According to GGA-PBEsol, TaNb3O8 in Pmmm (+1.5% isotropic strain within the (001) plane) has a V/N of 11.9 A^3/atom.

According to GFN1-xTB (tight binding), In3Ga2As5 in I-4m2 (-1.5% isotropic strain within the (100) plane) has a V/N of 25.3 A^3/atom.

At the MACE-MPA-0 (machine-learned potential) level, CdMg5Te6 in C2 shows a bulk modulus K of 43 GPa.

In the lab, HfO2 (PbCl2 type, Pnma) shows a bulk modulus of 340 GPa. According to MACE-MPA-0 (machine-learned potential), HfO2 in Pa-3 has a bulk modulus K of 238 GPa.